Simulation summary

When R-3m KPrO2(10-14) on I-42d CuInS2(110) is calculated with r2SCAN+rVV10, the W$_{sep}$ is 0.702 J m⁻², the minimum interfacial distance is 2.05 Å and the interfacial dipole is -1.68 eV. When tetragonal GeO$_{2}$(110) on top of CdZnTe$_{2}$(100) [zincblende (110)] is calculated with r2SCAN+rVV10, the W$_{sep}$ is 0.853 J m⁻², the minimum interfacial distance is 2.24 Å and the interfacial dipole is 1.12 eV. We ran r2SCAN+rVV10 on Pmc21 ScAlN2(010) [wurtzite (10-10)] on R-3c AlF3(01-12), fit 3 and found that its W$_{sep}$ is 0.918 J m⁻², its minimum interfacial distance is 2.06 Å and its interfacial dipole is -1.16 eV. We ran r2SCAN+rVV10 on In(101) on top of LaB$_{6}$(111), coincidence cell 2 and found that its W$_{sep}$ is 0.960 J m⁻², its minimum interfacial distance is 2.44 Å and its junction contact potential is 0.129 eV. We ran r2SCAN+rVV10 on Pt(111) on top of hexagonal Si$_{3}$N$_{4}$(0001) (remark: this method failed a lab check: work of separation) and found that its W$_{sep}$ is 3.27 J m⁻². We ran r2SCAN+rVV10 on P21 HfZrO4(10-2) [ferroelectric hafnia (210)] on Pnna BiTaO4(010) and found that its W$_{sep}$ is 1.42 J m⁻², its minimum interfacial distance is 2.05 Å and its interfacial dipole is 1.34 eV. When In$_{2}$Ge$_{2}$O$_{7}$(110) on top of NaErS$_{2}$(0001) is calculated with r2SCAN+rVV10, the W$_{sep}$ is 0.479 J m⁻², the minimum interfacial distance is 2.23 Å and the interfacial dipole is 1.93 eV. When I4/mcm Hf2Ge(211) on P6/mmm VB2(10-12) is calculated with r2SCAN+rVV10, the W$_{sep}$ is 4.13 J m⁻², the minimum interfacial distance is 2.08 Å and the junction contact potential is -0.874 eV. When cubic TaN(100) on top of TlInTe$_{2}$(211) is calculated with r2SCAN+rVV10 (remark: this method failed a lab check: work of separation), the W$_{sep}$ is 1.01 J m⁻². When LaYO$_{3}$(110) on top of Ba$_{3}$Nb$_{2}$O$_{8}$(0001) is calculated with r2SCAN+rVV10, the W$_{sep}$ is 1.34 J m⁻², the minimum interfacial distance is 2.49 Å and the interfacial dipole is 1.68 eV. We ran r2SCAN+rVV10 on ZrSi$_{2}$(010) on top of BaF$_{2}$(111) (remark: this method failed a lab check: work of separation) and found that its W$_{sep}$ is 0.970 J m⁻². When LaNi$_{2}$(111) on top of InSb(110), coincidence cell 2 is calculated with r2SCAN+rVV10 (remark: this method failed a lab check: work of separation), the W$_{sep}$ is 2.11 J m⁻². We ran r2SCAN+rVV10 on Ca$_{2}$Ta$_{2}$O$_{7}$(100) on top of Ca$_{4}$As$_{2}$O(001) and found that its W$_{sep}$ is 1.32 J m⁻², its minimum interfacial distance is 2.19 Å and its interfacial dipole is 0.0887 eV. We ran r2SCAN+rVV10 on Na(110) on top of RhTe(10$\bar{1}$0) and found that its W$_{sep}$ is 1.31 J m⁻², its minimum interfacial distance is 3.01 Å and its junction contact potential is -1.88 eV. When MgS(100) on top of Sc$_{4}$C$_{3}$(100) is calculated with r2SCAN+rVV10, the W$_{sep}$ is 0.842 J m⁻², the minimum interfacial distance is 2.55 Å and the interfacial dipole is 0.230 eV. When BaAg$_{2}$(011) on top of Pt$_{6}$Si$_{5}$(001) is calculated with r2SCAN+rVV10, the W$_{sep}$ is 1.92 J m⁻², the minimum interfacial distance is 2.66 Å and the junction contact potential is -2.80 eV. When BeTe(100) on top of BaO$_{2}$(001) is calculated with r2SCAN+rVV10, the W$_{sep}$ is 1.29 J m⁻², the minimum interfacial distance is 1.41 Å and the interfacial dipole is 2.19 eV. We ran r2SCAN+rVV10 on CrB$_{4}$(101) on top of Cr$_{5}$B$_{3}$(001) and found that its W$_{sep}$ is 5.76 J m⁻², its minimum interfacial distance is 2.05 Å and its junction contact potential is 0.943 eV. When MnPt(101) on top of LaGaO$_{3}$(110) is calculated with r2SCAN+rVV10 (remark: this method failed a lab check: work of separation), the W$_{sep}$ is 1.42 J m⁻². When ZnCO$_{3}$(10$\bar{1}$4) on top of BaTe$_{2}$(100) is calculated with r2SCAN+rVV10, the W$_{sep}$ is 0.460 J m⁻², the minimum interfacial distance is 2.67 Å and the interfacial dipole is 0.232 eV. When hexagonal La(0001) on top of Au(110), coincidence cell 3 is calculated with r2SCAN+rVV10, the W$_{sep}$ is 3.32 J m⁻², the minimum interfacial distance is 2.85 Å and the junction contact potential is -1.72 eV. When Pm-3m NdCd(100) on Pm-3m ThTe(100), fit 4 is calculated with r2SCAN+rVV10, the W$_{sep}$ is 2.78 J m⁻², the minimum interfacial distance is 3.41 Å and the junction contact potential is 0.0496 eV. When YMg(100) on top of Cu(100) is calculated with r2SCAN+rVV10, the W$_{sep}$ is 2.66 J m⁻², the minimum interfacial distance is 2.59 Å and the junction contact potential is -1.52 eV. We ran r2SCAN+rVV10 on Mo(110) on top of Zn$_{3}$P$_{2}$(100), coincidence cell 2 (remark: this method failed a lab check: work of separation) and found that its W$_{sep}$ is 3.30 J m⁻².